DFT results

* Cl at 12.1 atoms per nm² sandwiched by CsCl-type NiAl(110) on either side, stacking from bottom to top, close-packed rows parallel: r2SCAN (remark: an idealized interface; a lower structure may exist) Bader charge of interlayer Cl, averaged over atoms -0.80 e, smallest distance between an chlorine atom and any aluminum atom 2.21 angstrom, smallest distance between an chlorine atom and any nickel atom 2.34 angstrom